formula  symmetry  system  functional  remark  peak traction (in rigid separation) [GPa]  opening at the peak traction [Å]
TiBaO3  No. 99  cleavage along the (101) plane, tetragonal perovskite structure, cut between atomic planes 0.05 Å apart, with O outermost on both sides  r2SCAN  not checked against measurements; in r2SCAN the structure is unstable, or nearly so, even before it's strained  23.9  0.6